DFT results

Compound & Space group & Case & Method & Result \\
\hline
hafnium boride HfB4 & P4/mbm & - & PBEsol & total magnetic moment per atom 0.0 μB per atom \\
magnesium lead nitride Mg2PbN & R-3m & (0001) slab & r2SCAN & γ_surf 0.6 J/m^2 \\